We ran DFT (r2SCAN) on an O atom (neighbours In at 2.09 Å (which has 5 O), In at 2.12 Å (5 O), In at 2.15 Å (4 O); 2.46 Å from the defect) at an O vacancy (charge 0; the missing O was bonded to 3 In; nearest metals In at 1.7 Å, In at 1.9 Å, In at 2.0 Å, Zn at 3.1 Å and Zn at 3.4 Å) in low-density non-crystalline InGaZnO4 (mass density 4.75 g/cm³) (remark: such values missed their lab check; a learned potential made the glass) and found that its quadrupole coupling C_Q of ¹⁷O is 3.84 MHz and its field-gradient asymmetry η is 0.64.